PBE predicts that TiVO₄ (No. 119) (shear strain of +2.25% between the [110] and [001] directions) has a total magnetic moment per atom of 0.17 μ_B/atom.